Calculated properties

Q: What does DFT (PBEsol) give for the point defect Va(Mn) (q = 0) in TaNbMoMn (F-43m) (32-atom cell)?
A: The density of electronic states g(E) within roughly 0.4 eV on either side of the Fermi level is 0.747 states/eV per atom.

Task: estimate the r2SCAN+SOC result for the point defect As(P) in a sheet of AgP2F12 (1 in 6) (remark: doubtful: the average over energy may be far from the value at the Fermi level itself, and can even change the other way).
Answer: density of electronic states g(E) within roughly 0.4 eV on either side of the Fermi level 0.193 states/eV per atom

Task: estimate the GFN1-xTB (tight binding) result for Te substituting for Se in TiSe (P-6m2) (1 in 18).
Answer: density of electronic states g(E) within roughly 0.4 eV on either side of the Fermi level 3.232 states/eV per atom

Q: What does rVV10 give for the point defect Va(Te) (q = 0) (site 4 of 7) in HfZr3SeTe7 (Pm) (24-atom cell)?
A: The density of electronic states g(E) within roughly 0.4 eV on either side of the Fermi level is 0.483 states/eV per atom.

Q: What does DFT (PBEsol) give for the point defect Va(Si) (q = 0) in TaNb4Cu4Si4 (I4/m) (26-atom cell)?
A: The density of electronic states g(E) within roughly 0.4 eV on either side of the Fermi level is 0.452 states/eV per atom.

Q: What does r2SCAN meta-GGA give for GeSi9C2 (Pmm2)?
A: The density of electronic states g(E) within roughly 0.4 eV on either side of the Fermi level is 0.043 states/eV per atom.

Q: What does r2SCAN meta-GGA give for the point defect H(O) (next to 2 Cu) in Ba2CuO3 (Immm) (1 in 15)?
A: The density of electronic states g(E) within roughly 0.4 eV on either side of the Fermi level is 0.148 states/eV per atom.

Q: What does DFT (PBEsol) give for Ta2Zn3Al3 (Pmmm)?
A: The density of electronic states g(E) within roughly 0.4 eV on either side of the Fermi level is 0.334 states/eV per atom.

Q: What does SOGGA give for a neutral Ti-on-Y antisite in Mg6YTi (P4/mmm) (32-atom cell)?
A: The density of electronic states g(E) within roughly 0.4 eV on either side of the Fermi level is 0.891 states/eV per atom, the spin polarization around the Fermi energy is 2.07 %, the total spin moment per cell is 5.582 μ_B and the largest single-site spin moment (m_max) is 1.083 μ_B.

Q: What does BEEF-vdW give for the point defect Sn(Sb) (q = 0) in Cu4SnSb (F-43m) (24-atom cell)?
A: The density of electronic states g(E) within roughly 0.4 eV on either side of the Fermi level is 0.323 states/eV per atom.

Q: What does HSE06 hybrid DFT give for W7Ni6 (R-3m)?
A: The density of electronic states g(E) within roughly 0.4 eV on either side of the Fermi level is 0.672 states/eV per atom.

Task: estimate the r2SCAN+D3(BJ)-ATM result for Ru substituting for Ir in TaIr2Cu (I4/mmm) (1 in 16).
Answer: density of electronic states g(E) within roughly 0.4 eV on either side of the Fermi level 0.565 states/eV per atom

Task: estimate the SCAN result for the point defect N(C) (next to 3 Hf and 3 W) in HfWNbC3 (P3m1) (16.7% N).
Answer: density of electronic states g(E) within roughly 0.4 eV on either side of the Fermi level 0.313 states/eV per atom

Q: What does HSE06 hybrid DFT give for the point defect Va(Sr) (q = 0) (12-fold site) in Sr6RhGa2 (P31m) (27-atom cell)?
A: The density of electronic states g(E) within roughly 0.4 eV on either side of the Fermi level is 0.540 states/eV per atom.

Q: What does DFT (PBEsol) give for Pb substituting for Ca (4-fold site) in Ca5Sn3H (Fmmm) (1 in 20)?
A: The density of electronic states g(E) within roughly 0.4 eV on either side of the Fermi level is 0.407 states/eV per atom.

Task: estimate the HSE12 result for the point defect Al(Zn) (6-fold site) in SrZn2 (P6_3/mmc) (1 in 24).
Answer: density of electronic states g(E) within roughly 0.4 eV on either side of the Fermi level 0.375 states/eV per atom

Q: What does BEEF-vdW give for the point defect Pd(Zr) in Zr3O (R-3c) (1 in 24)?
A: The density of electronic states g(E) within roughly 0.4 eV on either side of the Fermi level is 0.697 states/eV per atom.

Task: estimate the DFT (PBEsol) result for the point defect Pd(Co) in Mn2CoGa (F-43m) (1 in 8) (remark: doubtful).
Answer: density of electronic states g(E) within roughly 0.4 eV on either side of the Fermi level 0.586 states/eV per atom, spin polarization around the Fermi energy 44.70 %, total spin moment per cell 17 μ_B and largest single-site spin moment (m_max) 2.656 μ_B

Q: What does OFR2 give for the point defect Pd(Pt) in CaLaPt4 (F-43m) (1 in 16)?
A: The density of electronic states g(E) within roughly 0.4 eV on either side of the Fermi level is 0.585 states/eV per atom.

Task: estimate the OFR2 result for the point defect Va(Sb) (q = 0) in Ti7Nb3Ga3Sb3 (P-62m) (32-atom cell) (remark: doubtful: the average over energy may be far from the value at the Fermi level itself, and can even change the other way).
Answer: density of electronic states g(E) within roughly 0.4 eV on either side of the Fermi level 0.905 states/eV per atom

Task: estimate the vdW-DF-cx result for Pt4AuZn10 (C2/m).
Answer: density of electronic states g(E) within roughly 0.4 eV on either side of the Fermi level 0.305 states/eV per atom

Task: estimate the HSE06 hybrid DFT result for HfTi4N4 (I4/m).
Answer: density of electronic states g(E) within roughly 0.4 eV on either side of the Fermi level 0.350 states/eV per atom

Task: estimate the DFT (PBEsol) result for MgPd6Ga8 (R-3).
Answer: density of electronic states g(E) within roughly 0.4 eV on either side of the Fermi level 0.280 states/eV per atom, isotropic shear modulus μ (Hill approximation) 43.99 GPa, Hill Young's modulus EH 118.0 GPa, single-crystal elastic constant C11 177.9 GPa, single-crystal elastic constant C12 83.94 GPa and single-crystal elastic constant C13 87.91 GPa

Task: estimate the DFT-LDA result for Mo2Cr2CN3 (P3m1).
Answer: density of electronic states g(E) within roughly 0.4 eV on either side of the Fermi level 0.490 states/eV per atom

Task: estimate the DFT (PBEsol) result for Sn substituting for V in A15 V3Ge (Pm-3n) (1 in 24).
Answer: density of electronic states g(E) within roughly 0.4 eV on either side of the Fermi level 0.990 states/eV per atom

Q: What does DFT (PBEsol) give for Ti2RuAl3 (P6_3/mmc)?
A: The density of electronic states g(E) within roughly 0.4 eV on either side of the Fermi level is 0.938 states/eV per atom, the isotropic shear modulus μ (Hill approximation) is 93.22 GPa, the Hill Young's modulus EH is 231.2 GPa, the single-crystal elastic constant C11 is 253.9 GPa, the single-crystal elastic constant C12 is 86.38 GPa and the single-crystal elastic constant C13 is 92.60 GPa.

Q: What does DFT (PBEsol) give for Rh4CuNiAl6 (C2/m) (remark: doubtful: the cells may differ in a second way, such as a distortion that only some of them made, so their differences needn't come from the stated change)?
A: The density of electronic states g(E) within roughly 0.4 eV on either side of the Fermi level is 0.389 states/eV per atom.

Task: estimate the HSE06 hybrid DFT result for CuNiP (F-43m).
Answer: density of electronic states g(E) within roughly 0.4 eV on either side of the Fermi level 0.446 states/eV per atom

Task: estimate the mBEEF result for LaMnOTe2 (C2/m) (remark: not the ground state).
Answer: density of electronic states g(E) within roughly 0.4 eV on either side of the Fermi level 0.200 states/eV per atom and largest single-site spin moment (m_max) 4.322 μ_B

Task: estimate the DFT (PBEsol) result for Sc6Ga2O (Fm-3m).
Answer: density of electronic states g(E) within roughly 0.4 eV on either side of the Fermi level 0.967 states/eV per atom, isotropic shear modulus μ (Hill approximation) 48.61 GPa, Hill Young's modulus EH 122.9 GPa, single-crystal elastic constant C11 138.5 GPa, single-crystal elastic constant C12 61.14 GPa and single-crystal elastic constant C44 56.64 GPa

Task: estimate the SG4 result for the point defect Ta(Ti) (site 2 of 2) in Ti4GaC2As (P-6m2) (1 in 16).
Answer: density of electronic states g(E) within roughly 0.4 eV on either side of the Fermi level 0.464 states/eV per atom

Task: estimate the r2SCAN meta-GGA result for the point defect Va(Mg) (q = 0) in Mg2La3In4 (C2/m) (36-atom cell).
Answer: density of electronic states g(E) within roughly 0.4 eV on either side of the Fermi level 0.615 states/eV per atom